{"compound": "BaPd2PAs", "space_group": "P4mm, tetragonal", "method": "PET-OMat-S (machine-learned potential)", "K_0 [GPa]": 59}